compound; space group; functional; theoretical band gap [eV]
cubic Y4Rh3; I-43d; revTPSS; 0.00